Calculated properties

RPBE//r2SCAN+rVV10 predicts that a neutral Ga atom on Si's site in clean Si(001)-2×1, strained by +3.0% in its plane (2.51 nm² cell) (remark: r2SCAN+rVV10 missed its lab check; a bare dimer is flat rather than buckled in some state; a structure isn't fully relaxed; on this stretched face a flat dimer may be lower; the reference has a trapped carrier, so it depends on that one's depth) has a surface-layer segregation energy, referenced to the ninth layer, negative if favourable of -1.29 eV, an energy of the atom in the third layer between the dimer rows relative to the ninth layer of -0.47 eV, an E_seg, 9th → 4th layer, between dimer rows (negative if favorable) of -0.31 eV and an energy change on moving the atom from the ninth to the sixth layer of -0.02 eV.